First-principles data

| Formula | Space group | Case | Functional | Remark | Effective mass of electrons [m_0] |
|---|---|---|---|---|---|
| ordered Si₀.₅Ge₀.₅S₂ | I4̄ | m/n superlattice, m = 1, n = 1 | WC | - | 0.77 |
| delafossite silver aluminium oxide | R3̄m | - | optB86b-vdW | - | 0.51 |
| matlockite-type BaFI | - | - | GLLB-SC | - | 0.47 |
| ordered Hf₀.₅Ti₀.₅S₂ | P3̄m1 | m/n superlattice, m = 2, n = 2 | HSE06+D3 | - | 0.85 |
| AuCs₂CuSeTe | C2/m | m/n superlattice, m = 2, n = 2 | PBEsol | - | 0.31 |
| Ca₂Cl₆LiNa | R3 | m/n superlattice, m = 2, n = 2 | r²SCAN | - | 0.45 |
| Ca2Sn4Se3S3 | P2/m | 1 + 1 superlattice | PBEsol | doubtful: the gap is so narrow that the bands may be inverted | 0.16 |
| NaAgCdS2 | P3m1 | - | r2SCAN-L | - | 0.15 |
| LuNb₂O₈Y | P1̄ | m/n superlattice, m = 2, n = 2 | MGGAC | doubtful | 1.68 |
| GeO₄Ti | P2₁ | m/n superlattice, m = 2, n = 2 | PBEsol | doubtful | 2.65 |
| BaGaNbO₆Sr | R3̄m | m/n superlattice, m = 2, n = 2 | HSE06 | doubtful | 1.30 |
| CsO₂Sc | R3̄m | - | LDA+U+SOC | - | 0.42 |
| HfO₆SnZn₂ | R3 | m/n superlattice, m = 2, n = 2 | MS-B86bl | - | 0.29 |
| AsGa₃P₂ | I4̄m2 | - | PBEsol | - | 0.10 |
| As₂CuMgY | P3m1 | - | MS-B86bl | doubtful: the gap is so narrow that the bands may be inverted | 0.42 |
| ReSSe | F-43m | - | r²SCAN | - | 0.42 |
| Ca₂Mg₂N₆NbTa | P1 | m/n superlattice, m = 2, n = 2 | r²SCAN | - | 0.62 |
| CuInSSe | P4̄ | m/n superlattice, m = 2, n = 2 | r²SCAN | doubtful: the gap is so narrow that the bands may be inverted | 0.04 |
| Ba₂MgS₂Se₂Sr | Pm | m/n superlattice, m = 1, n = 1 | HSE06 | - | 0.43 |
| LaScAl2O6 | P4/mmm | 1 + 1 superlattice | PBEsol | - | 0.74 |
| InS₃Sc₃Se₃ | R3 | m/n superlattice, m = 2, n = 2 | PBEsol | - | 1.09 |
| ScInN2 | Cmmm | 1 + 1 superlattice | GAM | - | 0.33 |
| AsAu₄K₂P | I4̄ | m/n superlattice, m = 1, n = 1 | SCAN | - | 0.30 |
| AgAl₂CuSe₂Te₂ | C2 | - | PBEsol | - | 0.11 |